α-alumina, As_Al center, net spin 0 μB at charge +2 and 1 μB at charge +1 / HSE (remark: one charge is never the lowest (negative U); such values missed their lab check) / structural relaxation energy of the q = +2 state from the atomic positions of the q = +1 state: 1.93 eV / Huang–Rhys factor in charge state +2, starting from the geometry of charge state +1: 24 / ħω_eff, charge state q = +2, along the +2/+1 configuration coordinate: 74 meV / structural relaxation energy of the q = +1 state from the atomic positions of the q = +2 state: 2.11 eV / Huang–Rhys factor in charge state +1, starting from the geometry of charge state +2: 28 / ħω_eff, charge state q = +1, along the +2/+1 configuration coordinate: 70 meV
wurtzite aluminum nitride (P63mc, no. 186), (Ga_Al + V_N) complex, net spin 0 μB at charge -1 and 1 μB at charge -2, in a metastable form at charge -1 / r²SCAN (remark: a lower electronic state was found; such values missed their lab check) / structural relaxation energy of the q = -1 state from the atomic positions of the q = -2 state: 0.78 eV / Huang–Rhys factor in charge state -1, starting from the geometry of charge state -2: 21 / ħω_eff, charge state q = -1, along the -1/-2 configuration coordinate: 30 meV / structural relaxation energy of the q = -2 state from the atomic positions of the q = -1 state: 0.90 eV / Huang–Rhys factor in charge state -2, starting from the geometry of charge state -1: 22 / ħω_eff, charge state q = -2, along the -1/-2 configuration coordinate: 35 meV
beta-gallium oxide (C2/m, no. 12), (C_O + V_O) complex, on the O site with 4 Ga neighbours at a mean 2.01 Å and the O site with 3 Ga neighbours at a mean 1.87 Å, net spin 1 μB at charge -1 and 0 μB at charge -2, in a metastable form at charge -1 / HISS (remark: one charge is never the lowest (negative U); such values missed their lab check) / structural relaxation energy of the q = -1 state from the atomic positions of the q = -2 state: 1.22 eV / Huang–Rhys factor in charge state -1, starting from the geometry of charge state -2: 31 / ħω_eff, charge state q = -1, along the -1/-2 configuration coordinate: 34 meV / structural relaxation energy of the q = -2 state from the atomic positions of the q = -1 state: 1.42 eV / Huang–Rhys factor in charge state -2, starting from the geometry of charge state -1: 29 / ħω_eff, charge state q = -2, along the -1/-2 configuration coordinate: 44 meV
rutile titanium dioxide (P42/mnm, no. 136), Au_Ti center, net spin 1 μB at charge 0 and 0 μB at charge -1, in a metastable form at charge 0 and -1 / HSE (remark: one charge is never the lowest (negative U); depends on the cell's size; a lower state was found; such values missed their lab check) / structural relaxation energy of the q = 0 state from the atomic positions of the q = -1 state: 0.89 eV / Huang–Rhys factor in charge state 0, starting from the geometry of charge state -1: 17 / ħω_eff, charge state q = 0, along the 0/-1 configuration coordinate: 45 meV / structural relaxation energy of the q = -1 state from the atomic positions of the q = 0 state: 0.86 eV / Huang–Rhys factor in charge state -1, starting from the geometry of charge state 0: 16 / ħω_eff, charge state q = -1, along the 0/-1 configuration coordinate: 45 meV
wurtzite GaN (P63mc), interstitial Ta, net spin 0 μB at charge +3 and 1 μB at charge +2 / HSE (remark: the same atoms are lower as another defect; such values missed their lab check) / structural relaxation energy of the q = +3 state from the atomic positions of the q = +2 state: 0.65 eV / Huang–Rhys factor in charge state +3, starting from the geometry of charge state +2: 27 / ħω_eff, charge state q = +3, along the +3/+2 configuration coordinate: 20 meV / structural relaxation energy of the q = +2 state from the atomic positions of the q = +3 state: 0.62 eV / Huang–Rhys factor in charge state +2, starting from the geometry of charge state +3: 35 / ħω_eff, charge state q = +2, along the +3/+2 configuration coordinate: 14 meV
C (Fd-3m), Be on C's site next to interstitial H, net spin 1 μB at charge 0 and 0 μB at charge -1 / r²SCAN (remark: such values missed their lab check) / structural relaxation energy of the q = 0 state from the atomic positions of the q = -1 state: 0.08 eV / Huang–Rhys factor in charge state 0, starting from the geometry of charge state -1: 0.90 / ħω_eff, charge state q = 0, along the 0/-1 configuration coordinate: 87 meV / structural relaxation energy of the q = -1 state from the atomic positions of the q = 0 state: 0.24 eV / Huang–Rhys factor in charge state -1, starting from the geometry of charge state 0: 2.0 / ħω_eff, charge state q = -1, along the 0/-1 configuration coordinate: 121 meV
hafnium oxide (HfO2) (Pca21, no. 29), N_O center, on the O site with 3 Hf neighbours at a mean 2.10 Å, net spin 1 μB at charge +4 and 0 μB at charge +3 / DD-r²SCAN (remark: it has rearranged away from the named sites; one charge is never the lowest (negative U); such values missed their lab check) / structural relaxation energy of the q = +4 state from the atomic positions of the q = +3 state: 1.41 eV / Huang–Rhys factor in charge state +4, starting from the geometry of charge state +3: 36 / ħω_eff, charge state q = +4, along the +4/+3 configuration coordinate: 34 meV / structural relaxation energy of the q = +3 state from the atomic positions of the q = +4 state: 1.48 eV / Huang–Rhys factor in charge state +3, starting from the geometry of charge state +4: 39 / ħω_eff, charge state q = +3, along the +4/+3 configuration coordinate: 33 meV
quartz (silica) (P3221, no. 154), (C_O + P_Si) complex, net spin 1 μB at charge 0 and 0 μB at charge -1 / DD-r²SCAN (remark: such values missed their lab check) / structural relaxation energy of the q = 0 state from the atomic positions of the q = -1 state: 1.28 eV / Huang–Rhys factor in charge state 0, starting from the geometry of charge state -1: 22 / ħω_eff, charge state q = 0, along the 0/-1 configuration coordinate: 48 meV / structural relaxation energy of the q = -1 state from the atomic positions of the q = 0 state: 1.28 eV / Huang–Rhys factor in charge state -1, starting from the geometry of charge state 0: 22 / ħω_eff, charge state q = -1, along the 0/-1 configuration coordinate: 49 meV
IGZO (InGaZnO4) (P2/m, no. 10), (Al_Zn + V_Ga) complex, with its cations ordered, net spin 1 μB at charge +1 and 0 μB at charge 0 / HISS (remark: one charge is never the lowest (negative U); such values missed their lab check) / structural relaxation energy of the q = +1 state from the atomic positions of the q = 0 state: 1.58 eV / Huang–Rhys factor in charge state +1, starting from the geometry of charge state 0: 44 / ħω_eff, charge state q = +1, along the +1/0 configuration coordinate: 33 meV / structural relaxation energy of the q = 0 state from the atomic positions of the q = +1 state: 1.67 eV / Huang–Rhys factor in charge state 0, starting from the geometry of charge state +1: 45 / ħω_eff, charge state q = 0, along the +1/0 configuration coordinate: 34 meV
zinc-blende ZnSe (F-43m, no. 216), Pb_Zn center, net spin 0 μB at charge +2 and 1 μB at charge +1 / DD-r²SCAN (remark: such values missed their lab check) / structural relaxation energy of the q = +2 state from the atomic positions of the q = +1 state: 0.37 eV / Huang–Rhys factor in charge state +2, starting from the geometry of charge state +1: 17 / ħω_eff, charge state q = +2, along the +2/+1 configuration coordinate: 20 meV / structural relaxation energy of the q = +1 state from the atomic positions of the q = +2 state: 0.43 eV / Huang–Rhys factor in charge state +1, starting from the geometry of charge state +2: 20 / ħω_eff, charge state q = +1, along the +2/+1 configuration coordinate: 20 meV
sphalerite (zinc sulfide), P_S center, net spin 1 μB at charge 0 and 0 μB at charge -1 / HSE (remark: such values missed their lab check) / structural relaxation energy of the q = 0 state from the atomic positions of the q = -1 state: 0.39 eV / Huang–Rhys factor in charge state 0, starting from the geometry of charge state -1: 17 / ħω_eff, charge state q = 0, along the 0/-1 configuration coordinate: 20 meV / structural relaxation energy of the q = -1 state from the atomic positions of the q = 0 state: 0.53 eV / Huang–Rhys factor in charge state -1, starting from the geometry of charge state 0: 19 / ħω_eff, charge state q = -1, along the 0/-1 configuration coordinate: 27 meV
zinc-blende indium phosphide (F-43m, no. 216), Ta_In center, net spin 1 μB at charge +1 and 2 μB at charge 0 / DD-r²SCAN (remark: such values missed their lab check) / structural relaxation energy of the q = +1 state from the atomic positions of the q = 0 state: 0.13 eV / Huang–Rhys factor in charge state +1, starting from the geometry of charge state 0: 5.5 / ħω_eff, charge state q = +1, along the +1/0 configuration coordinate: 20 meV / structural relaxation energy of the q = 0 state from the atomic positions of the q = +1 state: 0.13 eV / Huang–Rhys factor in charge state 0, starting from the geometry of charge state +1: 5.5 / ħω_eff, charge state q = 0, along the +1/0 configuration coordinate: 21 meV
ZrSiO4 (I41/amd), F on O's site, net spin 1 μB at charge 0 and 0 μB at charge -1, in a metastable form at charge 0 / HISS (remark: one charge is never the lowest (negative U); such values missed their lab check) / structural relaxation energy of the q = 0 state from the atomic positions of the q = -1 state: 1.98 eV / Huang–Rhys factor in charge state 0, starting from the geometry of charge state -1: 38 / ħω_eff, charge state q = 0, along the 0/-1 configuration coordinate: 48 meV / structural relaxation energy of the q = -1 state from the atomic positions of the q = 0 state: 1.92 eV / Huang–Rhys factor in charge state -1, starting from the geometry of charge state 0: 29 / ħω_eff, charge state q = -1, along the 0/-1 configuration coordinate: 62 meV
diamond cubic silicon (Fd-3m, no. 227), (Bi_Si + Se_Si) complex, net spin 0 μB at charge +1 and 1 μB at charge 0 / HISS (remark: it has rearranged away from the named sites; such values missed their lab check) / structural relaxation energy of the q = +1 state from the atomic positions of the q = 0 state: 0.05 eV / Huang–Rhys factor in charge state +1, starting from the geometry of charge state 0: 2.0 / ħω_eff, charge state q = +1, along the +1/0 configuration coordinate: 24 meV / structural relaxation energy of the q = 0 state from the atomic positions of the q = +1 state: 0.04 eV / Huang–Rhys factor in charge state 0, starting from the geometry of charge state +1: 1.8 / ħω_eff, charge state q = 0, along the +1/0 configuration coordinate: 23 meV
c-boron nitride, Mn_B center, net spin 3 μB at charge +1 and 4 μB at charge 0, in a metastable form at charge +1 / HISS (remark: such values missed their lab check) / structural relaxation energy of the q = +1 state from the atomic positions of the q = 0 state: 0.60 eV / Huang–Rhys factor in charge state +1, starting from the geometry of charge state 0: 7.7 / ħω_eff, charge state q = +1, along the +1/0 configuration coordinate: 66 meV / structural relaxation energy of the q = 0 state from the atomic positions of the q = +1 state: 0.64 eV / Huang–Rhys factor in charge state 0, starting from the geometry of charge state +1: 7.9 / ħω_eff, charge state q = 0, along the +1/0 configuration coordinate: 70 meV
beta-Si3N4 (P63/m), P on Si's site next to a vacancy of N, on the N site with 3 Si neighbours at a mean 1.74 Å, net spin 0 μB at charge 0 and 1 μB at charge -1 / r²SCAN (remark: one charge is never the lowest (negative U); such values missed their lab check) / structural relaxation energy of the q = 0 state from the atomic positions of the q = -1 state: 1.09 eV / Huang–Rhys factor in charge state 0, starting from the geometry of charge state -1: 19 / ħω_eff, charge state q = 0, along the 0/-1 configuration coordinate: 50 meV / structural relaxation energy of the q = -1 state from the atomic positions of the q = 0 state: 0.99 eV / Huang–Rhys factor in charge state -1, starting from the geometry of charge state 0: 18 / ħω_eff, charge state q = -1, along the 0/-1 configuration coordinate: 49 meV
quartz-type germanium dioxide, H_i center, net spin 0 μB at charge +1 and 1 μB at charge 0 / DD-r²SCAN (remark: one charge is never the lowest (negative U); from an extrapolated curve; such values missed their lab check) / structural relaxation energy of the q = 0 state from the atomic positions of the q = +1 state: 2.19 eV / Huang–Rhys factor in charge state 0, starting from the geometry of charge state +1: 85
B4 zinc oxide, Ru_Zn center, net spin 0 μB at charge +2 and 1 μB at charge +1, in a metastable form at charge +1 / r²SCAN (remark: a lower electronic state was found; such values missed their lab check) / structural relaxation energy of the q = +2 state from the atomic positions of the q = +1 state: 0.94 eV / Huang–Rhys factor in charge state +2, starting from the geometry of charge state +1: 28 / ħω_eff, charge state q = +2, along the +2/+1 configuration coordinate: 30 meV / ħω_eff, charge state q = +1, along the +2/+1 configuration coordinate: 28 meV
ordered Hf0.5Zr0.5O2 (Pc, no. 7), Sb_Hf center, net spin 1 μB at charge 0 and 0 μB at charge -1 / r²SCAN (remark: one charge is never the lowest (negative U); such values missed their lab check) / structural relaxation energy of the q = 0 state from the atomic positions of the q = -1 state: 1.03 eV / Huang–Rhys factor in charge state 0, starting from the geometry of charge state -1: 22 / ħω_eff, charge state q = 0, along the 0/-1 configuration coordinate: 41 meV / structural relaxation energy of the q = -1 state from the atomic positions of the q = 0 state: 1.08 eV / Huang–Rhys factor in charge state -1, starting from the geometry of charge state 0: 23 / ħω_eff, charge state q = -1, along the 0/-1 configuration coordinate: 39 meV
4H-SiC (P63mc), N on C's site next to O on C's site, on the hexagonal site of C and the quasi-cubic site of C, net spin 1 μB at charge 0 and 0 μB at charge -1, in a metastable form at charge -1 / HISS (remark: one charge is never the lowest (negative U); such values missed their lab check) / structural relaxation energy of the q = 0 state from the atomic positions of the q = -1 state: 0.98 eV / Huang–Rhys factor in charge state 0, starting from the geometry of charge state -1: 25 / ħω_eff, charge state q = 0, along the 0/-1 configuration coordinate: 37 meV / structural relaxation energy of the q = -1 state from the atomic positions of the q = 0 state: 0.56 eV / Huang–Rhys factor in charge state -1, starting from the geometry of charge state 0: 15 / ħω_eff, charge state q = -1, along the 0/-1 configuration coordinate: 33 meV
diamond-cubic Ge (Fd-3m), Bi on Ge's site next to C on Ge's site, net spin 0 μB at charge +1 and 1 μB at charge 0 / HSE (remark: such values missed their lab check) / structural relaxation energy of the q = +1 state from the atomic positions of the q = 0 state: 0.33 eV / Huang–Rhys factor in charge state +1, starting from the geometry of charge state 0: 17 / ħω_eff, charge state q = +1, along the +1/0 configuration coordinate: 19 meV / ħω_eff, charge state q = 0, along the +1/0 configuration coordinate: 12 meV
zinc-blende Ge0.5Si0.5 (F-43m, no. 216), Cd_Ge center / r²SCAN with HSE06 band edges (remark: a charge may not be stable; unreliable, as a larger cell changes the relaxation energy greatly) / reorganisation energy λ for electron capture by a centre of charge 0: 0.15 eV
zinc-blende GaAs (F-43m), Sn on Ga's site next to a vacancy of As, net spin 0 μB at charge 0 and 1 μB at charge -1 / r²SCAN (remark: the same atoms are lower as another defect; such values missed their lab check) / structural relaxation energy of the q = 0 state from the atomic positions of the q = -1 state: 0.26 eV / Huang–Rhys factor in charge state 0, starting from the geometry of charge state -1: 24 / ħω_eff, charge state q = 0, along the 0/-1 configuration coordinate: 10 meV / structural relaxation energy of the q = -1 state from the atomic positions of the q = 0 state: 0.45 eV / Huang–Rhys factor in charge state -1, starting from the geometry of charge state 0: 37 / ħω_eff, charge state q = -1, along the 0/-1 configuration coordinate: 12 meV
fluorite calcium fluoride, La_Ca center, net spin 0 μB at charge +1 and 1 μB at charge 0 / DD-r²SCAN (remark: such values missed their lab check) / structural relaxation energy of the q = +1 state from the atomic positions of the q = 0 state: 1.72 eV / Huang–Rhys factor in charge state +1, starting from the geometry of charge state 0: 42 / ħω_eff, charge state q = +1, along the +1/0 configuration coordinate: 36 meV / structural relaxation energy of the q = 0 state from the atomic positions of the q = +1 state: 1.55 eV / Huang–Rhys factor in charge state 0, starting from the geometry of charge state +1: 37 / ħω_eff, charge state q = 0, along the +1/0 configuration coordinate: 36 meV